[r2SCAN+rVV10] free-standing (101) slab of tetragonal (P42/nmc) ZrO₂ with 6 cation layers, indexed on a 3.6 × 3.6 × 5.2 Å cell, with 2 H2O taken up on each face per 45 Å² cell (remark: not checked against measurements): surface stress along the cell's 7.19 Å edge (positive if tensile) = 2.92 N/m, surface stress perpendicular to the cell's 7.19 Å edge (positive if tensile) = 3.48 N/m, magnitude of the shear surface stress along the cell's 7.19 Å edge = 0.01 N/m
[r2SCAN+rVV10] Co-doped wurtzite ZnO with Co on 25% of cation sites, stress-free, one quasi-random Zn36Co12O48 cell (remark: an electronic state is unsure): mean Bader charge of Zn = 1.29 e, mean Bader charge of Co = 1.28 e, mean Bader charge of O = -1.29 e